We ran r²SCAN + Landauer transport on the Σ9 (221)[1-10] symmetric tilt grain boundary in bcc Ta (remark: this method missed its lab check; may not be converged) and found that its area-normalized resistance is 1.05 fΩ m², its average probability of electron reflection is 64.4 % and its G/A (Landauer) is 0.6109 ×10¹⁵ S/m².
When an O atom (bonded to 3 In; 3.20 Å from the defect) at an O vacancy (charge +2; the missing O was bonded to 2 In and 1 Ga; nearest metals In at 2.2 Å, Ga at 2.3 Å, In at 2.6 Å, In at 3.0 Å and Ga at 3.4 Å) in amorphous In-Ga-Zn-O (In:Ga:Zn = 3:2:1) is calculated with HSE06 on r²SCAN geometries (remark: such values missed their lab check; a learned potential made the glass; the sign means little, as η is near 1), the oxygen-17 quadrupolar coupling C_Q is 5.16 MHz.